Computed values

compound; space group; case; theory; remark; result
non-crystalline Ga2O3; -; reaction Ga-O + H2 → Ga-H + H-O of one molecule with one Ga-O bond, at one 1.78 Å bond picked for a low transition state and for a low product, with the attacked Ga bonded to 4 O, and the leaving O to 2 Ga at an angle of 140° to the bond, at the transition state; r2SCAN+rVV10; "a learned potential made the glass; reducing the cations instead may be far more favourable; the attacked bond doesn't fully break"; "atoms-in-molecules (AIM) charge on the Ga undergoing attack 1.94 e; Bader charge of the leaving oxygen -1.25 e; AIM charge on the attacking hydrogen atom from the reactant molecule -0.40 e; Bader effective charge of the H atom that undergoes transfer 0.40 e"
the reaction AlH3(N(CH3)3)* → AlH3* + N(CH3)3* on Al/Ir-terminated IrAl(110) precovered with 6.8 Cl per nm²; -; 1.02 nm² cell; RPBE//rev-vdW-DF2; it may split as it lands; forward barrier Ea,fwd, referenced to the adsorbed reactant 0.36 eV
a free-standing (100) film of 6 cation layers cut from cubic (fluorite, Fm-3m) CeO2; -; with 1 × (O replaced by NH) on each face per 29 Å² cell; r2SCAN+rVV10; not checked against measurements; "surface energy (mean of both faces, relative to the crystal and free NH3 and H2O at 0 K) 2.6 J/m2; energy relative to the bulk cubic (fluorite, Fm-3m) phase and free NH3 and H2O at 0 K 786.9 meV per cation; E(products) − E(reactants) per O replaced by NH when the bare slab reacts with NH3 and liberates H2O 1.194 eV"
4H-SiC(0001):OH, with a 1:1 ratio of OH to top-layer Si atoms; -; ordered monolayer of the aminosilane C11H19NSi (O-H* + R-SiMe2(NMe2) → O-SiMe2R* + HNMe2, R = benzyl), 3.05 molecules/nm², 2 per cell; rev-vdW-DF2; "not checked against measurements; on the hexagonally stacked one of this polytype's two terraces"; "ΔE_rxn per molecule (vs uncoated surface + gas, negative if favourable) -0.48 eV; ΔE_rxn per unit area (vs uncoated surface + gas, negative if exothermic) -1.5 eV/nm²"
wet-etch step in which H3PO4 in water breaks the Ti-O bond of the TiO2 cluster model Ti(OH)3-OTi(OH)3; -; no further explicit waters, etchant at 1 mol/L, an alternative to the lowest path found, a path on which the metal first binds the new group; ωB97M-V/SMD//B3LYP-D4; "this method missed its lab check; the metal has fewer neighbors than in many solids, so may react far more easily than its film; the metal may hold too few waters; ωB97M-V's barriers on metals are below measured ones; forms with a further bridge, which can be much lower, were left out"; Gibbs free energy barrier at 25 °C (largest rise from the reactants or any preceding minimum) 60.8 kJ/mol
amorphous In-Ga-Zn oxide (In:Ga:Zn = 1:1:4); -; "Zn atom (neighbours O at 1.97, 1.98, 1.99 and 2.01 Å; nearest metal Ga at 2.83 Å; 5.25 Å from the defect) at an O vacancy with one H 2.2 Å away (charge 0; as H on metal; the missing O was bonded to 4 Zn; the metals nearest to the vacant site are Zn at 1.5 Å, Zn at 2.3 Å, Zn at 2.9 Å, Zn at 3.1 Å and Zn at 3.2 Å)"; DFT-r2SCAN; "not checked against measurements; a learned potential made the glass; it may ionize in a larger cell; the isotropic part lacks core polarization; this form is never the stable one in HSE06"; "A_iso(⁶⁷Zn) 29.2 MHz; principal ⁶⁷Zn HFCC (smallest in magnitude) 28.5 MHz; intermediate-magnitude ⁶⁷Zn A-tensor principal component 28.6 MHz; zinc-67 principal hyperfine parameter A of largest magnitude 30.4 MHz"
Ag3Sn; Pmmn; D0ₐ-type (b < c < a), uniaxial tensile stress along [001]; DFT-r2SCAN; -; "true tensile stress at 1% strain 0.62 GPa; true tensile stress at 2.5% strain 1.46 GPa; true tensile stress at 5% strain 2.63 GPa; true tensile stress at 7.5% strain 3.32 GPa; true tensile stress at 10% strain 3.99 GPa; true tensile stress at 12.5% strain 4.64 GPa"
α-Al2O3; R-3c; Be on Al's site, net spin 3 μB at charge +2 and 2 μB at charge +1; HSE06 + one-dimensional multiphonon theory; "the spin is unsure; such values missed their lab check badly, and real capture can be far faster"; "hole-capture cross section of the +1 charge state at 300 K, direct multiphonon process 2.6e-19 cm²; hole-capture cross section of the +1 charge state at 150 K, direct multiphonon process 1.7e-20 cm²; hole-capture cross section of the +1 charge state at 450 K, direct multiphonon process 1.3e-18 cm²; Cp (300 K, direct multiphonon capture, defect charge q = +1 before capture) 2.1e-12 cm³/s; activation energy of the hole capture cross section near 300 K for charge state +1 0.10 eV"
polar orthorhombic (Pca21) HfO2 with Ca on 6.25% of the cation sites and Ta on 12.5% of the cation sites; -; stress-free, one quasi-random Hf26Ta4Ca2O64 cell, uniform polarization reversal through the tetragonal structure; r2SCAN+rVV10; -; "mean distance moved by the anions relative to the cations 0.568 angstrom; mean effective charge of an anion over its switching displacement -1.94 e"
Pt(111) with adsorbed CHCHCHCHCHCH; -; -; RPBE//rev-vdW-DF2; the same calculation in rev-vdW-DF2 missed its lab check; ΔE_form (ref. CH4(g) and H2(g)) 7.79 eV
rock salt MgO; -; Li_Mg center, charge +1, spin 1, about Cs symmetry, nucleus: Mg with 6 O at 2.01 to 2.23 Å, 2.23 Å from the atom with the most spin, mean of 2 alike; r2SCAN on HSE06 geometries; HSE06, which gave the structure, may spread the hole too far; "²⁵Mg quadrupolar coupling constant CQ 2.92 MHz; net unpaired spin inside the atomic Voronoi polyhedron 0.002 electrons"
wurtzite ZnO(10-10) with a hydroxylated surface: terminal OH 3.0 nm⁻², bridging OH 3.0 nm⁻², H2O 3.0 nm⁻²; -; "reaction O-H* + Si2Cl6 → O-Si(SiCl3)Cl2* + HCl (first ligand exchange; SiCl3 = trichlorosilyl), cell cross-section 1.34 nm² parallel to the surface"; RPBE//r2SCAN+rVV10; "r2SCAN+rVV10 missed its lab check on barriers; a barrierless path may exist; a lower path may exist"; "apparent barrier referenced to separated reactants 0.98 eV; reverse reaction barrier measured from an intermediate 0.71 eV; overall activation energy, largest rise from any state to a later one, with desorption included 0.98 eV"
MoSi2; I4/mmm; decohesion at a (001) layer of antimony atoms substituting for silicon, C11b structure, 2.44 Sb per nm² or 1 per 4 primitive cells of the plane, charge-neutral cell, cleaved between atomic planes 1.33 Å apart, Si-terminated on both sides; r2SCAN+rVV10 on r2SCAN geometries; not checked against measurements; "change in relaxed ideal work of fracture per Sb atom (energy at the new surface minus that in the bulk, negative if embrittling) -2.93 eV; relaxed (W_sep − W_sep,pure)/W_sep,pure -20.9 %; Griffith work of fracture after relaxation (both fracture surfaces together) 4.33 J/m2"
V_O with added N near the a-SiO2/a-InGaZnO4 interface; -; depth in a-InGaZnO4 = 2.2 Å, relative to interface 2; TASK; "one site in one model; the same calculation in HSE06 missed its lab check"; 0/-1 trap level above the valence band edge of amorphous InGaZnO4 1.33 eV
Co(0001) with no preadsorbed species; -; "band of the bend of NH bonded to C and two Co (mixed with the bend of CH bonded to two C; C-C stretch of CH bonded to two C; the 2nd highest in wavenumber of 3 such; one mode per cell) at the reacting site after the step aniline → NHPh* + H* (aniline dissociates at a bond to H), cell covering 0.8 square nanometres"; r2SCAN+rVV10; "such values missed their lab check in r2SCAN+rVV10; the product may have lower forms"; ν̃_harm 777 1/cm
Co diffusion along the coincidence interface between Cu (111) and the N-terminated (0001) face of WC-type TaN; -; 4:3 coincidence cell, rotation angle 30°, TaN strained by -0.6% and -0.6%; DFT-r2SCAN; "this method missed its lab check; an idealized interface"; ΔE_seg (reference: most stable solute site in bulk Cu, negative = segregation favored) -0.39 eV
1T-HfS2; P-3m1; Ni on Hf's site; r2SCAN+rVV10; -; "shortest Ni–S bond length, q = 0 2.33 angstrom; off-center displacement of Ni (charge state 0) 0.00 angstrom; shortest Ni–S bond length, q = -1 2.33 angstrom; off-center displacement of Ni (charge state -1) 0.00 angstrom; shortest Ni–S bond length, q = -2 2.47 angstrom; off-center displacement of Ni (charge state -2) 0.00 angstrom"
wurtzite GaN; P63mc; interstitial Rh, charge +1, spin 1, about C3v symmetry, nucleus: Rh with 6 N at 2.22 to 2.43 Å and 6 Ga at 2.29 to 2.61 Å, part of the defect and with the most spin; PBEsol on HSE06 geometries; -; net unpaired spin inside the atomic Voronoi polyhedron 1.240 electrons
SiMe3Cl adsorbed on bare Si(111), with adatoms and rest atoms (2×2); -; coverage 0.65 per nm², reacted: split into SiC3H9 (on Si) and Cl (on Si), 1 Si-Cl bond opened; HSE06-D3//r2SCAN+rVV10; "the same calculation in r2SCAN+rVV10 missed its lab check; other products may be lower"; ΔE_ads, reactive, from the gas phase (exothermic < 0) -2.35 eV
single Mg_Rh defect on a site 2.2 Å under the stepped (211) surface of Rh; -; -; BEEF-vdW on rescaled rev-vdW-DF2 geometries; the same calculation in rev-vdW-DF2 missed its lab check on pure metals; "energy to replace one rhodium atom with magnesium using the elemental solids as reservoirs -1.10 eV; E_seg (vs. equivalent site 4.5 Å deep, negative when this site is preferred) -0.42 eV"
initially bare monoclinic WO3(001), after replacing 2.8 O per nm² by 2 F each; -; reaction O(surface) + 2 HF(g) → 2 F(surface) + H2O(g), 1.08 nm² cell; HSE06//r2SCAN+rVV10; not checked against measurements; "avg. reaction energy, zero to current coverage -0.51 eV; average ΔE of reaction over the coverage range from 1.8 per nm² to the present coverage -0.60 eV"
gas-phase protolysis MoCp2Cl2 + CH3OH → Mo(CH3O)CpCl2 + CpH; -; -; PBE0-D3(BJ)//ωB97X-D3(BJ); the same calculation in ωB97M-V missed its lab check on activation energies; ΔH‡(298 K) relative to separated reactants on the triplet surface 86.2 kJ/mol
non-crystalline In–Ga–Zn oxide with [In]:[Ga]:[Zn] = 2:3:1; -; "O atom (bonded to 2 In and 1 Ga; 3.45 Å from the defect) at interstitial H (charge -1; as a hydroxyl; nearest metals Ga at 2.5 Å, In at 2.7 Å, In at 2.8 Å, In at 3.0 Å and Ga at 3.0 Å)"; DFT-r2SCAN; "not checked against measurements; a learned potential made the glass; it may ionize in a larger cell; metals trap two of the electrons, and in HSE06 such forms are almost never as stable as charge +1; without the cell's charged background, about 0.2 eV higher per unit of positive charge; with the core hole its sign may differ"; "initial-state O 1s binding energy relative to the average for oxygen in the defect-free film -0.37 eV; O 1s BE shift (initial state only, same atom, defective minus pristine) 0.02 eV"
the aqueous cleavage of the Si-Si bond of SiH2(SiH3)-SiH3 (a cluster model of silicon) by F⁻; -; 4 further explicit waters, etchant at 1 mol/L, associative path; ωB97M-V/C-PCM//B3LYP-D4; "this method missed its lab check; the change with temperature is unreliable"; log10 of the reaction rate per bond in 1/s from the Eyring equation at 80 °C with 1 M etchant -3.7